{"formula": "Mg3(PO4)2·8H2O", "sg": "C2/m", "xc": "r2SCAN+rVV10", "electron effective mass [electron masses]": 0.48}